molybdenite (MoS2) (P6_3/mmc), defect pair of a S monovacancy and S-site N (V_S–N_S), 2H polytype, experimental lattice parameters, 0 charge state, Cs with near-C3v symmetry / HSE / mean separation of the defect's nitrogen atom from 3 neighbouring molybdenum atoms: 1.928 Å